Computed values

| compound | symmetry | system | functional | remark | result |
|---|---|---|---|---|---|
| bare GaP(110) | - | reaction AsH3(g) → AsH2* + H* (dissociative adsorption; AsH2 goes to the Ga atom and H to the P atom) at two bonded surface atoms (bare Ga and bare P), slab area 1.25 nm² per cell | r2SCAN+rVV10 | charges from the smooth valence density | Bader partial charge q of the P reaction center in the transition state -0.74 e; Bader partial charge q of the Ga reaction center in the transition state 0.81 e; Bader partial charge q of the As reaction center in the transition state 0.32 e; Bader partial charge q of the H reaction center in the transition state 0.04 e |
| TiN(001)/a-Ta2O5/TiN(001) stack with 5.2 extra O atoms per nm² | - | O atom (bonded to 2 Ta at 1.86 to 1.92 Å with an angle of 154°; 4.0 Å into the amorphous Ta2O5 from the electrode's outer plane) in a stack | r²SCAN | one small model of the interface | Bader atomic charge Q_B(O) in the electronic ground state -1.19 e; screening charge (electrons gained) on the core-hole atom in bands within roughly 1 eV of E_F 0.00 |
| clean Si(001)-2×1 with a single P atom immediately beneath the site | - | reaction GeH4(g) → GeH3* + H* (dissociative adsorption) at the two atoms of one dimer (bare Si and bare Si), periodic surface cell, 2.36 nm² | r2SCAN+rVV10 | - | zero-point energy correction to the activation energy from the adsorbed state -0.02 eV; zero-point vibrational energy (ZPVE) correction to the TS energy, relative to the separated reactants 0.01 eV; ZPE correction to the adsorption energy of the unreacted adsorbed state 0.02 eV; ZPE(product) − ZPE(separated reactants) 0.06 eV |
| reaction Ru(cyclo[CH2CHCHCHCHCH])* → Ru* + cyclo[CH2CHCHCHCHCH]* on Ru(0001) precovered with 9.8 O per nm² | - | cell cross-section 1.02 nm^2 | RPBE//rev-vdW-DF2 | this method puts whole depositions too far uphill; the layer rearranges into a higher form than its reference, and a lower one may exist; an adsorbed state may be short-lived | reaction energy for separately adsorbed reactants and products 1.94 eV |
| wurtzite AlN | P63mc | O on N's site next to a vacancy of N, charge +1, spin 1/2, about Cs symmetry, nucleus: N with 4 Al at 1.88 to 1.90 Å, 3.56 Å from the atom with the most spin, mean of 2 alike | HSE06 | - | ¹⁴N Fermi contact hyperfine constant 11.5 MHz; ¹⁴N dipolar HFCC A_dip (A∥ = A_iso + 2A_dip) 1.32 MHz; C_Q(¹⁴N) -0.32 MHz; η_Q 0.88; atomic spin population (Voronoi partitioning) 0.030 electrons; integrated s spin density inside the atomic PAW sphere 0.004 electrons |
| dried amorphous SiO2, with strained, exposed Si and 1.4 free OH per nm² | - | surface Si atom (bonded to 4 O, and to N of the adsorbate; 1.5 Å below the adsorbate-free surface's top heavy atom) beside intact adsorbed BuNH2, coverage 0.69 per nm² | r2SCAN+rVV10 | one small patch, and a learned potential made the glass; the surface is metastable, as it has a lower form | smallest bonded Si–O distance 1.69 Å; longest Si–O bond length 1.75 Å; Si–N(ads) bond length 1.89 Å |
| amorphous InGaZnO_x (In/Ga/Zn molar ratio 2/1/2) | - | Ga atom (bonded to 4 O; 3.10 Å from the defect) at interstitial H (charge -1; as a hydroxyl; nearest metals Zn at 2.5 Å, In at 2.6 Å, Ga at 2.6 Å, Zn at 2.6 Å and Zn at 2.7 Å) | LAK on r2SCAN geometries | such values missed their lab check; a learned potential made the glass; it may ionize in a larger cell; metals trap two of the electrons, and in HSE06 such forms are almost never as stable as charge +1; the sign means little, as η is near 1 | C_Q (e²qQ/h) of ⁷¹Ga -13.6 MHz |
| β-Si3N4(0001) with 6.0 NH2 and 6.0 NH per nm² | - | etch step (*N)2(*NH)Zr(NH2) + HF(g) → (*N)2(*NH)ZrF + NH3(g) (HF replacing NH2; Zr in place of the reacting Si atom; the site also has a dative bond to *NH), 1.50 nm² cell | r2SCAN+rVV10 | - | new Zr-F bond length in the product 1.98 Å |
| amorphous InGaZnO_x (In/Ga/Zn molar ratio 3/1/2) | - | O atom (bonded to 2 In, 1 Ga and 1 Zn at 1.82 to 2.62 Å), quenched sample no. 6, free of defects | r2SCAN with semicore states | such values missed their lab check; a learned potential made the glass | ¹⁷O quadrupolar coupling constant C_Q 4.30 MHz |
| amorphous InGaZnO_x (In/Ga/Zn molar ratio 1/2/1) | - | O atom (bonded to 3 Ga at 1.85 to 1.92 Å), quenched sample no. 2, free of defects | HSE06 on r2SCAN geometries | such values missed their lab check; a learned potential made the glass | ¹⁷O quadrupolar coupling constant C_Q 4.23 MHz |
| gas-phase dissociative electron attachment e⁻ + TiCp(OH) → Ti(OH)⁻ + Cp | - | - | CCSD(T)//ωB97X-D3(BJ) | not checked against measurements | thermodynamic threshold energy at 0 K 3.94 eV |
| anatase TiO2 with 2 Al for Ti and 1 O vacancy in 8 formula units | - | one quasi-random cell, stress-free, space group P-1, the ideal anatase cell's axes a ≤ b | PBEsol | not checked against measurements; the anatase cell is partly reconstructed | unit cell parameter a 3.428 Å; lattice parameter b 3.646 Å; lattice parameter c 10.265 Å; V per formula unit 31.32 Å3; maximum deviation from 90° of the angles between lattice vectors 12.0 degrees |
| non-crystalline InGaZnO4 formed by cooling at 3 kelvin per picosecond | - | hydroxyl's O at interstitial H (charge +1) | r2SCAN with half a core hole | such values missed their lab check; a learned potential made the glass; most sites include a lasting rearrangement of the glass | O K-edge XANES centroid energy (max. of 15 sites, range 528–548 eV, broadening 1 eV, calibrated to the expt. ZnO peak) 540.40 eV; 1σ scatter in the centre of gravity of the oxygen K-edge absorption among 15 sites 0.25 eV; ΔE_onset at the O K absorption edge (same atom, with defect minus without), mean over 15 sites 1.88 eV; O K-edge absorption onset shift relative to the same atom without the defect, minimum over 15 sites 1.46 eV; change in onset energy of an atom's O K-edge absorption on introducing the defect, highest of 15 sites 2.48 eV; 1σ(ΔE_onset) for O K-edge absorption over 15 sites 0.36 eV |
| gaseous NiOCl | - | name: chlorooxonickel | ωB97M-V//ωB97X-D3(BJ) | spin-contaminated; lacks the spin-orbit correction | change in cation energy upon geometry optimization from the neutral structure (cation rearranges) -0.91 eV |
| monoclinic (P21/c) Hf0.5Zr0.5O2 with Sc on 6.25% of the cation sites and compensating vacancies on 1.56% of the O sites | - | clamped to the polar phase's (111) plane at +2% biaxial strain, in its own lowest orientation, one quasi-random Hf15Zr15Sc2O63 cell | LDA | not checked against measurements | shortest pseudocubic lattice parameter 4.906 Å; intermediate axis length of the pseudocubic unit cell 5.061 Å; max(a_pc, b_pc, c_pc) 5.271 Å |
| water-induced Si–H scission in SiH2F-H under aqueous conditions | - | associative route in pure H₂O, 3 explicit waters in addition to the reactants | ωB97M-V/C-PCM//B3LYP-D4 | this method missed its lab check | complexation free energy at 25 °C (reactant complex minus separated reactants) 27.3 kJ mol⁻¹; relative Gibbs energy of intermediate 1 (adduct, 25 °C, separated reactants = 0) 16.8 kJ mol⁻¹; G(INT2, adduct) − G(separated reactants) at 25 °C 73.9 kJ mol⁻¹; Gibbs energy of the third transition state relative to the separated reactants (Si-H breaks and H transfer, 25 °C) 78.8 kJ/mol; free energy of the product complex with respect to the isolated reactants at 25 °C -73.5 kJ mol⁻¹ |